In4Al2P3Sb3 in Cm, No. 8 / PET-OMat-S (machine-learned potential) (remark: without LO-TO splitting) / highest-frequency Γ mode without LO–TO splitting 347 cm⁻¹
PdNi3GeSi3 in Pm, No. 6 / PET-OMat-S (machine-learned potential) (remark: without LO-TO splitting) / highest-frequency Γ mode without LO–TO splitting 395 cm⁻¹
ordered In0.5Ga0.5As in P3m1, No. 156, (11-20) biaxial strain, ε = +0.75% / PET-OMat-S+D3(BJ) (machine-learned potential) (remark: without LO-TO splitting) / highest-frequency Γ mode without LO–TO splitting 238 cm⁻¹
CdHgZnS3 in P3m1, No. 156 / PET-MAD-S 1.6 (machine-learned potential) (remark: without LO-TO splitting) / highest-frequency Γ mode without LO–TO splitting 323 cm⁻¹
rock-salt TaC in Fm-3m / r2SCAN (remark: without LO-TO splitting) / highest-frequency Γ mode without LO–TO splitting 523 cm⁻¹
ordered Ga0.5Al0.5Sb in R3m, No. 160 / PBE (remark: without LO-TO splitting) / highest-frequency Γ mode without LO–TO splitting 307 cm⁻¹
WO3 in Pm-3m, No. 221 / BLYP+U (remark: without LO-TO splitting) / highest-frequency Γ mode without LO–TO splitting 544 cm⁻¹
L12 TiCo3 / PET-OMat-S (machine-learned potential) (remark: without LO-TO splitting) / highest-frequency Γ mode without LO–TO splitting 289 cm⁻¹